DFT results

Crystal & Symmetry & Case & Method & Result & expt. \\
\hline
Cd2ZnTe3 & No. 44 & uniaxial [001] strain of +0.75% & PBE0 & calculated lowest direct bandgap 2.338 eV & - \\
rutile titanium dioxide & No. 136 & pressure: 12 GPa & PW91 & harmonic mean of the directional hole effective masses 2.301 m_e & TiO2 (anatase, I41/amd) at ambient pressure: hole mass 0.8 m_e (298 K) \\
RuVO4 & No. 65 & - & PBE & ΔH_f -1.82 eV per atom & - \\
Ba4EuHf4S13 & I4/mmm & - & PBE+U & calculated E_g sampled on the k-grid (possibly larger than the full-zone gap, set to 0 when less than 0.1 eV) 0.61 eV & - \\
TiMoN2 & P-3m1 & - & PET-OMat-S (machine-learned potential) & Hill shear modulus 182.2 GPa; Hill-averaged Young's modulus 454.2 GPa; single-crystal elastic constant C11 478.8 GPa; single-crystal elastic constant C12 153.4 GPa; single-crystal elastic constant C13 210.0 GPa; single-crystal elastic constant C33 624.2 GPa & - \\
NiFe & I41/amd & - & LAK & DOS within ~0.2 eV of E_F 0.673 states/eV per atom; mean magnitude of the group velocity on the Fermi surface 3.646 10⁵ m/s; spin polarization P close to the Fermi level -62.42 %; maximum site-projected spin moment 3.085 Bohr magnetons & Fe0.5Ni0.5 (alloy, Fm-3m): ordered moment 2.6 μB (for Fe, neutron diffraction and magnetometry) \\
TiCrC2 & R-3m & -0.8% biaxial strain in the (11-20) plane & PBEsol & cell volume per atom 8.8 Å3/atom & - \\
Hf2Zr2C3N & No. 160 & under uniaxial strain of +3% in the [0001] direction, other dimensions fixed & SCAN & DOS within ~0.2 eV of E_F 0.159 states/eV per atom & - \\